Calculated properties

We ran r2SCAN meta-GGA on K on Si's site in 4H-SiC (P63mc) (4H polytype, quasi-cubic (k) Si site, charge +1, 2 unpaired electrons) and found that its minimum principal value of the onsite force-constant tensor Φii of the potassium atom is 9.7 eV/Å², its intermediate principal on-site spring constant k_mid of potassium is 9.7 eV/Å² and its largest eigenvalue of the on-site force-constant matrix of K is 10.2 eV/Å².
When the reaction CH2CCH* → CHCCH* + H* on Al/Ru-terminated RuAl(110) is calculated with harmonic transition-state theory on RPBE//rev-vdW-DF2, the decadic logarithm of the forward rate coefficient in s⁻¹ at 200 °C is 5.8, the decadic logarithm of the forward rate coefficient in s⁻¹ at 300 °C is 7.0, the decadic logarithm of the forward rate coefficient in s⁻¹ at 400 °C is 7.9 and the log10 of the site-normalized backward rate constant in s⁻¹ at unit coverages, 300 °C is 8.2.
We ran HSE06-D3(BJ)//r2SCAN+rVV10 with a CCSD(T) cluster correction on the etch step (*O)SiF3 + HBr(g) → *OH + SiBrF3(g) (HBr breaking the last Si-O back bond; once the site has reacted with 2 HF) on α-cristobalite SiO2(101) slab terminated by 4.9 single Si–OH groups per nm² of surface (1.63 nm² surface cell) (remark: not checked against measurements; a proton is already shared or passed in the adsorbed state) and found that its energy change on adsorption of the intact reactant (negative if bound) is -0.19 eV.
We ran ωB97M-V/SMD//B3LYP-D4 on the aqueous cleavage of the Hf-N bond of Hf(OH)3-NH2 (a cluster model of the oxidised surface of a nitride of Hf) by water (3 further explicit waters, in pure water, hydrolysis) (remark: this method missed its lab check; the metal has fewer neighbors than in many solids, so may react far more easily than its film; the metal may hold too few waters; ωB97M-V's barriers on metals are below measured ones) and found that its ΔG‡ component at 25 °C from the electronic energy in vacuum is 40.8 kJ mol⁻¹, its implicit solvation contribution to the free energy barrier at 25 °C is -0.3 kJ mol⁻¹, its ΔZPVE term in ΔG‡ (25 °C) is 3.8 kJ mol⁻¹, its ΔH‡_thermal (25 °C, excl. ZPE) is -3.2 kJ mol⁻¹ and its entropic barrier −TΔS‡ at 25 °C is 5.3 kJ mol⁻¹.
We ran ωB97M-V/SMD//B3LYP-D4 with no outer waters on aqueous [Pd(CH2N5)(CH3N5)(OH)(H2O)] (square planar, singlet, ligand bound by 2 ring N, protonated at ring N; ligand, in any protonation state: 5-aminotetrazolate) and found that its lowest Wiberg bond order from Pd to the ligand's ring N is 0.34, its highest Wiberg bond order from Pd to the ligand's ring N is 0.40, its Pd-OH bond order (Wiberg) is 0.50 and its Wiberg bond order between Pd and coordinated water is 0.24.
When a Ga atom (bonded to 4 O; 2.82 Å from the defect) at an O vacancy holding one H (charge +1; as H on metal; the missing O was bonded to 2 Ga and 1 Zn; nearest metals Ga at 1.8 Å, Zn at 2.0 Å, Ga at 2.8 Å, Ga at 3.5 Å and Ga at 3.6 Å) in amorphous Ga-Zn oxide (Ga:Zn = 1:1) is calculated with r2SCAN meta-GGA (remark: such values missed their lab check; a learned potential made the glass), the C_Q(⁷¹Ga) is 25.1 MHz and the η (EFG) is 0.41.
When H interstitial near the interface between Al2O3 and In-terminated InAs(001) (0.1 Å into the amorphous Al2O3 from interface 2, the lower cation-terminated (001) face of InAs against Al2O3, bonded to 1 O at charge +1, bonded to 1 O at charge -1) is calculated with r2SCAN meta-GGA (remark: one site in one model; one charge is only metastable; includes a wider rearrangement of the stack; the H stays a proton, with its electrons on the stack's own atoms; an unsure charge correction; the same calculation in HSE06 missed its lab check), the trap energy ET − EV for the +1/-1 transition, with respect to the InAs valence band is 0.40 eV.
When the CH3CC* → CH2CC* + H* step on the (001) face of Al/Cu-terminated η2-CuAl, indexed with b < c < a is calculated with RPBE//rev-vdW-DF2 (remark: not checked against measurements), the reaction energy for separately adsorbed reactants and products is 0.42 eV.
When the reaction MoCl5 → MoCl4* + Cl* (dissociative adsorption) on bare Pd(111) surface (1.05 nm² surface cell) is calculated with RPBE//r2SCAN+rVV10 (remark: not checked against measurements; its electronic state is in doubt), the energy of adsorption before reaction, with negative values for bound states is -0.94 eV, the energy of reaction, from isolated reactants to product is -1.01 eV and the energy of the product at the best site found, relative to the separated reactants is -0.99 eV.
When a substitutional silver impurity at the gallium site in β-gallium oxide (No. 12) (charge +1, spin 1/2, on the Ga site with 6 O at a mean 2.00 Å, about C1 symmetry, nucleus: Ga with 6 O at 1.93 to 2.04 Å, 4.97 Å from the atom with the most spin) is calculated with DD-PBE0 on HSE06 geometries (remark: the isotropic part lacks core polarization), the isotropic hyperfine parameter a(⁶⁹Ga) is -21.4 MHz and the ⁶⁹Ga anisotropic hyperfine parameter b (A∥ = a + 2b) is 0.58 MHz.
When iron interstitial migration in tetragonal Nb4N3 (No. 139) is calculated with RPBE on r2SCAN geometries (remark: not checked against measurements), the Em (3D) is 2.78 eV and the solution energy at the highest saddle point, relative to bulk Fe is 5.90 eV.
When Ru_i in amorphous Y2Si2O7 (charge +4, Fermi level at the gap centre, ⟨lowest-energy site⟩ averaged over the simulation cells) is calculated with PBEsol on r2SCAN geometries (remark: not checked against measurements; a learned potential made the glass), the dissolution energy with respect to a free Ru atom is -2.10 eV.